PBE+D3(BJ) predicts that ordered W₀.₂₅Mo₀.₇₅S₁.₂₅Se₀.₇₅ (space group Cm, monoclinic) (+2.4% biaxial strain in the (100) plane) has an electron effective mass of 0.56 m_e. DFT (r2SCAN) gives scandium copper selenide (ScCu₃Se₃) (space group R3̄, rhombohedral) (at 10 GPa) an electron effective mass of 0.84 m_e. DFT (PBE) gives Ga5AlP3As3 (space group Pmm2) (+2% uniaxial strain along [001]) (remark: doubtful) an electron effective mass of 0.08 m_e. DFT (PBE) gives ordered Mg₀.₆Zn₀.₄O (space group R3̄m, rhombohedral) (at 4 GPa) an electron effective mass of 0.32 m_e. DFT (r2SCAN) predicts that gallium aluminum nitride (Ga₅AlN₆) (space group R3, rhombohedral) (-0.5% uniaxial strain along [0001]) has an electron effective mass of 0.21 m_e. optB88-vdW gives ordered Sc₀.₄In₀.₂Al₀.₄N (space group I4/mmm, tetragonal) an electron effective mass of 0.29 m_e. Experiment gives unstrained SiC (alpha, wurtzite, P63mc) an electron mass of 0.6 m_e (300 K). GFN1-xTB (tight binding) predicts that 33R-SiC (-3% uniaxial strain along [11-20]) has an electron effective mass of 0.57 m_e. DFT (r2SCAN) predicts that strontium calcium hafnium oxide (Sr₂CaHf₃O₉) (space group P4/mmm, tetragonal) (at 4.5 GPa) has an electron effective mass of 0.48 m_e. BLYP predicts that BaCd₂PAs (space group P4mm, tetragonal) has an electron effective mass of 0.21 m_e. DFT (PBE) predicts that ordered Hf₀.₂₅Zr₀.₅Ti₀.₂₅O₂ (space group I4̄2m, tetragonal) (-1.6% uniaxial strain along [001]) has an electron effective mass of 2.90 m_e. GLLB-SC gives Au₂BiAsO₈ (space group C2, monoclinic) an electron effective mass of 1.70 m_e. DFT (PBE) gives ZrGeO₄ (space group I4̄m2, tetragonal) an electron effective mass of 0.62 m_e. TPSS predicts that sodium lanthanum titanium oxide (NaLaTi₂O₆) (space group P4/mmm, tetragonal) has an electron effective mass of 0.62 m_e. mBJ gives ordered In₀.₅Al₀.₅Sb (space group P4̄m2, tetragonal) (-1% uniaxial strain along [100]) (remark: doubtful) an electron effective mass of 0.16 m_e. DFT (PBEsol) gives calcium tin oxide (CaSnO₃) (space group Pm3̄m, cubic) (on the lattice of CaTiO3) an electron effective mass of 0.30 m_e. DFT (PBEsol) gives sodium palladium fluoride (Na₂PdF₆) (space group Fm3̄m, cubic) an electron effective mass of 1.49 m_e. DFT (PBEsol) predicts that LuSi₂NbO₈ (space group I4̄m2, tetragonal) has an electron effective mass of 1.97 m_e. vdW-DF predicts that barium aluminum tin oxide (BaAl₂SnO₆) (space group R32, rhombohedral) has an electron effective mass of 0.23 m_e. DFT (PBE) gives scandium nitride (ScN) (space group P6₃/mmc, hexagonal) (-0.75% biaxial strain in the (0001) plane) an electron effective mass of 0.36 m_e. DFT (r2SCAN) predicts that In3GaP4 (space group Pmm2) (+1.5% biaxial strain in the (001) plane) has an electron effective mass of 0.09 m_e. WC gives yttrium aluminum nitride (Y₂AlN₃) (space group P3̄m1, trigonal) (at 8 GPa) (remark: doubtful: the gap is so narrow that the bands may be inverted) an electron effective mass of 0.24 m_e. DFT (PBEsol) predicts that HfGeSiO₆ (space group P2, monoclinic) has an electron effective mass of 0.64 m_e. r2SCAN+SOC predicts that yttrium lutetium aluminum nitride (YLu₂AlN₄) (space group R3m, rhombohedral) has an electron effective mass of 0.24 m_e. DFT-LDA predicts that RbNaPb2I6 (space group P4/mmm) has an electron effective mass of 0.13 m_e. WC gives ferroelectric LiNbO₃ (space group R3c, rhombohedral) (remark: doubtful) an electron effective mass of 1.34 m_e. r2SCAN+D4 predicts that indium gallium aluminum arsenide (InGaAl₄As₆) (space group C222, orthorhombic) (+2.4% biaxial strain in the (001) plane) (remark: doubtful: the result may have an error that comes from the set-up or the analysis) has an electron effective mass of 0.17 m_e. DFT (PBEsol) predicts that RbCuTiN2 (space group P-4m2) has an electron effective mass of 0.43 m_e. AM05 gives GeSi2 (space group P-3m1) (+2% biaxial strain in the (0001) plane) an electron effective mass of 0.29 m_e. WC gives ordered Sn₀.₇₅Ge₀.₂₅O₂ (space group Cmmm, orthorhombic) (-3% uniaxial strain along [001]) an electron effective mass of 0.18 m_e. PBE+D3(BJ) predicts that K₄SrSe₂F₂ (space group P4/mmm, tetragonal) has an electron effective mass of 0.44 m_e. rev-vdW-DF2 predicts that MoO₂Br₂ (space group Cc, monoclinic) (+1.5% shear strain between [001] and [010]) has an electron effective mass of 0.98 m_e. DFT (PBEsol) gives aluminum niobium oxide (AlNbO₄) (space group Pmn2₁, orthorhombic) an electron effective mass of 1.27 m_e.